Formula & Space group & System & Theory & Remark & Density of states N(E) averaged over approximately E$_{F}$ ± 0.4 eV [states/eV per atom] \\
\hline
trigonal YScAu$_{2}$Ge$_{2}$ (yttrium scandium gold germanide) & P3m1, No. 156 & Ag-on-Au substitution (7-fold site), 1 out of 8 & DFT (PBEsol) & doubtful: the average over energy may be far from the value at the Fermi level itself, and can even change the other way & 0.331 \\